Simulation summary

optPBE-vdW run on TlMgO₆I (112̄0) (space group #149), 5.2-Å-thick slab finished: ionization potential = 7.51 eV